{"compound": "dissociative electron attachment to gas-phase C2F2 yielding F⁻ and C2F", "system": "parent molecule: difluoroacetylene", "method": "PBE0-D3(BJ)//ωB97X-D3(BJ)", "remark": "not checked against measurements", "thermochemical threshold energy at 0 K [eV]": 2.16}
{"compound": "fragmentation of the vapor-phase pyridine complex SnCl2(C5H5N) on electron capture into Cl⁻ and SnCl(C5H5N)", "system": "py: pyridine", "method": "B2GP-PLYP-D3(BJ)//ωB97X-D3(BJ)", "remark": "not checked against measurements", "thermochemical threshold energy at 0 K [eV]": 0.57}
{"compound": "gas-phase dissociative electron attachment e⁻ + GeH(OMe)2 → GeH(OMe) + OCH3⁻", "method": "B2GP-PLYP-D3(BJ)//ωB97X-D3(BJ)", "remark": "not checked against measurements", "thermochemical threshold energy at 0 K [eV]": 0.70}
{"compound": "dissociative ionization of gas-phase SnCl2(OH) by electron impact to give SnCl(OH)⁺ + Cl + 2e⁻", "method": "PBE0-D3(BJ)//ωB97X-D3(BJ)", "remark": "not checked against measurements", "thermochemical threshold energy at 0 K [eV]": 11.51}
{"compound": "the gas-phase dissociative electron attachment e⁻ + ReOF2 → ReOF⁻ + F", "method": "CCSD(T)//ωB97X-D3(BJ)", "remark": "not checked against measurements; some of this molecule's thresholds have a large triples correction", "thermochemical threshold energy at 0 K [eV]": 3.08}
{"compound": "gas-phase dissociative electron attachment e⁻ + Hhfac → hfac⁻ + H", "system": "parent molecule: hexafluoroacetylacetone (enol), hfac: the neutral radical of the hexafluoroacetylacetonato ligand", "method": "B2GP-PLYP-D3(BJ)//ωB97X-D3(BJ)", "remark": "not checked against measurements", "thermochemical threshold energy at 0 K [eV]": 0.08}
{"compound": "dissociative attachment process e + SiHFBrI → I + SiHFBr⁻ in the gas phase", "method": "B2GP-PLYP-D3(BJ)//ωB97X-D3(BJ)", "remark": "not checked against measurements", "thermochemical threshold energy at 0 K [eV]": 1.07}
{"compound": "NH2⁻ + MgF fragmentation channel in DEA to gaseous MgF(NH2)", "method": "B2GP-PLYP-D3(BJ)//ωB97X-D3(BJ)", "remark": "not checked against measurements", "thermochemical threshold energy at 0 K [eV]": 2.83}
{"compound": "gas-phase dissociative ionization e⁻ + SiMe2(OEt) → SiMe(OEt)⁺ + CH3 + 2 e⁻", "method": "r2SCAN-D4//ωB97X-D3(BJ)", "remark": "not checked against measurements", "thermochemical threshold energy at 0 K [eV]": 9.83}
{"compound": "the gas-phase ion-pair formation e⁻ + SiF2 → SiF⁺ + F⁻ + e⁻", "method": "B2GP-PLYP-D3(BJ)//ωB97X-D3(BJ)", "remark": "not checked against measurements", "thermochemical threshold energy at 0 K [eV]": 10.53}
{"compound": "dissociative attachment process e + InCl2I → Cl + InClI⁻ in the gas phase", "method": "CCSD(T)//ωB97X-D3(BJ)", "remark": "not checked against measurements", "thermochemical threshold energy at 0 K [eV]": 0.30}
{"compound": "the gas-phase dissociative ionization e⁻ + CuH(vtms) → CuH + SiMe3(vinyl)⁺ + 2 e⁻", "system": "vtms: vinyltrimethylsilane", "method": "B2GP-PLYP-D3(BJ)//ωB97X-D3(BJ)", "remark": "not checked against measurements", "thermochemical threshold energy at 0 K [eV]": 10.52}
{"compound": "process MoCl2(CO)3(g) + e⁻ → MoCl(CO)3(g) + Cl⁺(g) + 2e⁻", "method": "r2SCAN-D4//ωB97X-D3(BJ)", "remark": "not checked against measurements; a ground state's spin is unsure", "thermochemical threshold energy at 0 K [eV]": 16.14}
{"compound": "gas-phase dissociative ionization e⁻ + SiH3(NHtBu) → SiH2(NHtBu)⁺ + H + 2 e⁻", "method": "ωB97M-V//ωB97X-D3(BJ)", "remark": "not checked against measurements", "thermochemical threshold energy at 0 K [eV]": 9.95}
{"compound": "negative-ion formation pathway Sb(SiH3) + e⁻ → SiH3⁻ + Sb in the gas phase", "method": "r2SCAN-D4//ωB97X-D3(BJ)", "remark": "not checked against measurements", "thermochemical threshold energy at 0 K [eV]": 0.89}
{"compound": "CO⁺ + IrI(CO) + 2e⁻ fragmentation channel of gas-phase IrI(CO)2 under electron impact", "method": "r2SCAN-D4//ωB97X-D3(BJ)", "remark": "not checked against measurements; includes a large, rough spin-orbit shift; a ground state's spin is unsure", "thermochemical threshold energy at 0 K [eV]": 16.68}
{"compound": "gas-phase dissociative ionization e⁻ + HfCpF3 → HfF3 + Cp⁺ + 2 e⁻", "method": "B2GP-PLYP-D3(BJ)//ωB97X-D3(BJ)", "remark": "not checked against measurements", "thermochemical threshold energy at 0 K [eV]": 12.67}
{"compound": "gas-phase dissociative ionization e⁻ + Sn(CH2SiMe3)Cl3 → Sn(CH2SiMe3)Cl2 + Cl⁺ + 2 e⁻", "method": "r2SCAN-D4//ωB97X-D3(BJ)", "remark": "not checked against measurements", "thermochemical threshold energy at 0 K [eV]": 16.70}
{"compound": "the gas-phase dissociative electron attachment e⁻ + MoBr(CO)2 → Mo(CO)2⁻ + Br", "method": "r2SCAN-D4//ωB97X-D3(BJ)", "remark": "not checked against measurements; a ground state's spin is unsure", "thermochemical threshold energy at 0 K [eV]": 2.36}
{"compound": "the gas-phase dissociative ionization e⁻ + CH2FCl → CHFCl⁺ + H + 2 e⁻", "method": "PBE0-D3(BJ)//ωB97X-D3(BJ)", "thermochemical threshold energy at 0 K [eV]": 12.51}
{"compound": "the gas-phase ion-pair formation e⁻ + HfCl4(thf) → HfCl3(thf)⁺ + Cl⁻ + e⁻", "system": "thf: tetrahydrofuran", "method": "PBE0-D3(BJ)//ωB97X-D3(BJ)", "remark": "not checked against measurements", "thermochemical threshold energy at 0 K [eV]": 6.91}
{"compound": "the gas-phase dissociative ionization e⁻ + SbH2(NMe2) → SbH(NMe2)⁺ + H + 2 e⁻", "method": "B2GP-PLYP-D3(BJ)//ωB97X-D3(BJ)", "remark": "not checked against measurements", "thermochemical threshold energy at 0 K [eV]": 9.19}
{"compound": "gas-phase dissociative electron attachment e⁻ + VEtCl3 → VEtCl2⁻ (rearranged) + Cl", "method": "B2GP-PLYP-D3(BJ)//ωB97X-D3(BJ)", "remark": "not checked against measurements; spin-contaminated", "thermochemical threshold energy at 0 K [eV]": 1.34}
{"compound": "gas-phase dissociative electron attachment e⁻ + Ni(MeCp)H → Ni(MeCp) + H⁻", "method": "ωB97M-V//ωB97X-D3(BJ)", "remark": "not checked against measurements", "thermochemical threshold energy at 0 K [eV]": 2.06}
{"compound": "Cl⁻ formation from gaseous SeCl(SH) by electron-induced ion-pair dissociation, leaving Se(SH)⁺", "method": "ωB97M-V//ωB97X-D3(BJ)", "remark": "not checked against measurements; a ground state's spin is unsure", "thermochemical threshold energy at 0 K [eV]": 7.89}
{"compound": "dissociative electron attachment to gas-phase CF3COOH yielding F⁻ and CF2C(O)OH", "system": "parent molecule: trifluoroacetic acid", "method": "PBE0-D3(BJ)//ωB97X-D3(BJ)", "remark": "not checked against measurements", "thermochemical threshold energy at 0 K [eV]": 1.59}
{"compound": "gas-phase dissociative ionization e⁻ + SnMe3(Me-amd) → SnMe2(Me-amd)⁺ + CH3 + 2 e⁻", "system": "Me-amd: N,N'-dimethylacetamidinato", "method": "r2SCAN-D4//ωB97X-D3(BJ)", "remark": "not checked against measurements", "thermochemical threshold energy at 0 K [eV]": 7.47}
{"compound": "the gas-phase dissociative ionization e⁻ + GaEt3 → GaEt2 + C2H5⁺ + 2 e⁻", "method": "PBE0-D3(BJ)//ωB97X-D3(BJ)", "remark": "not checked against measurements", "thermochemical threshold energy at 0 K [eV]": 11.02}
{"compound": "dissociative attachment process e + TiClBr → Br + TiCl⁻ in the gas phase", "method": "r2SCAN-D4//ωB97X-D3(BJ)", "remark": "not checked against measurements", "thermochemical threshold energy at 0 K [eV]": 3.48}
{"compound": "SH⁻ + V(SH)2 fragmentation channel in DEA to gaseous V(SH)3", "method": "r2SCAN-D4//ωB97X-D3(BJ)", "remark": "not checked against measurements", "thermochemical threshold energy at 0 K [eV]": 0.96}
{"compound": "dissociative electron attachment to gas-phase MgCl(SH) yielding Cl⁻ and Mg(SH)", "method": "B2GP-PLYP-D3(BJ)//ωB97X-D3(BJ)", "remark": "not checked against measurements", "thermochemical threshold energy at 0 K [eV]": 1.18}
{"compound": "dissociative electron attachment to gas-phase GeHF2Cl yielding F⁻ and GeHFCl", "method": "r2SCAN-D4//ωB97X-D3(BJ)", "remark": "not checked against measurements", "thermochemical threshold energy at 0 K [eV]": 2.00}